IrCuO4 in No. 65 was studied in DFT-r2SCAN, where its elongation of the Wulff polyhedron equals 1.15, its flatness of the Wulff polyhedron equals 1.66, its proportion of the equilibrium particle surface occupied by the dominant facet type equals 42 %, its surface energy weighted by Wulff facet area fractions equals 0.95 J m⁻² and its ΔEf (5 nm particle) equals -0.655 eV/atom.